Calculated properties

Task: estimate the GGA-PBEsol result for the (010) surface of RaAg2SnS4 [I222] (10.8 Å film).
Answer: conduction band minimum below the vacuum level 4.09 eV